magnesium oxide (MgO) (Fm-3m), Na–Na defect pair (Na_{Mg}–Na_{Mg}), charge -1, spin 1/2, about C2v symmetry, nucleus: Mg with 6 O at 2.07 to 2.19 Å, 4.49 Å from the atom with the most spin, mean of 2 alike | HSE06 (remark: HSE06, which gave the structure, may spread the hole too far; the isotropic part lacks core polarization) | ²⁵Mg Fermi contact term a_iso 1.01 MHz | axial component b of the ²⁵Mg hyperfine tensor (A∥ = A_iso + 2b) -0.20 MHz